Calculated properties

| Compound | Symmetry | System | observed | Method | Result |
|---|---|---|---|---|---|
| Ni3EuSm4C | Pmmn | - | - | r2SCAN meta-GGA | density 7.68 g/cm³; energy above competing phases 40 meV/atom; states at Fermi level 0.60 per eV per atom |
| Pt3Y5 | Amm2 | no spin | - | r2SCAN meta-GGA | density 8.42 g/cm³; cohesive energy 5.65 eV/atom; states at Fermi level 0.684 per eV per atom |
| La9Ni5O19 | Fmm2 | - | - | r2SCAN+U | density 6.51 g/cm³; energy above competing phases 66 meV/atom |
| NiTl2GeO5 | P21/m | - | - | r2SCAN+U | density 8.07 g/cm³ |
| Mo9Ge | P42/mmc | - | - | r2SCAN meta-GGA | density 9.99 g/cm³; energy above competing phases 105 meV/atom; cohesive energy 5.41 eV/atom; states at Fermi level 0.74 per eV per atom |
| zinc-blende indium(III) antimonide | F-43m | - | density = 5.775 g/cm³ (cubic, 300 K), cohesive energy = 128 kcal/mol (zincblende) | r2SCAN+rVV10 | density 5.67 g/cm³; cohesive energy 2.92 eV/atom |
| WFeSi | Pnma | no spin | - | r2SCAN meta-GGA | density 11.96 g/cm³; cohesive energy 5.93 eV/atom; states at Fermi level 0.287 per eV per atom |
| Pd13Co2Ti2Hf3 | P4/mmm | - | - | DFT (PBEsol) | density 12.08 g/cm³; energy above competing phases 44 meV/atom; states at Fermi level 0.30 per eV per atom |
| CoCuF3 | P-1 | - | - | r2SCAN+U | density 5.10 g/cm³; energy above competing phases 44 meV/atom; states at Fermi level 0.04 per eV per atom |
| MgLiCsH4 | P21 | - | - | r2SCAN meta-GGA | density 2.55 g/cm³; energy above competing phases 30 meV/atom; cohesive energy 2.25 eV/atom |
| Mn3Ni2MgO8 | Imm2 | - | - | r2SCAN+U | density 4.94 g/cm³ |
| Nb6Al2O11 | P-3m1 | no spin | - | r2SCAN+U | density 5.88 g/cm³ |
| ZrC2O5 | P-1 | - | - | r2SCAN+rVV10 | density 3.21 g/cm³; energy above competing phases 88 meV/atom; cohesive energy 6.57 eV/atom; states at Fermi level 0.01 per eV per atom |
| Cu3BiCs2F11 | Cm | - | - | r2SCAN+U | density 4.97 g/cm³; energy above competing phases 35 meV/atom |
| AlAuSi2 | Pm | - | - | r2SCAN meta-GGA | density 6.12 g/cm³; energy above competing phases 45 meV/atom; cohesive energy 4.25 eV/atom; states at Fermi level 0.16 per eV per atom |
| NbMoO2 | P21 | - | - | r2SCAN meta-GGA | density 7.24 g/cm³; energy above competing phases 113 meV/atom; cohesive energy 6.42 eV/atom; states at Fermi level 0.24 per eV per atom |